We ran a learned potential, on a structure that the potential relaxed and DFT didn't on Ta4W4SbS (P4mm) and found that its volume of the MLFF-optimized structure without DFT optimization is 17.12 A^3/atom, its MLFF formation energy E_form of the MLFF-optimised structure without DFT re-optimisation is -0.250 eV per atom and its ΔE_MLIP vs. competing phases (MLIP-relaxed, not DFT-relaxed) is 83 meV/atom.
When InAlS3 (Cmc2_1) is calculated with r2SCAN+rVV10, the calculated bandgap is 2.49 eV.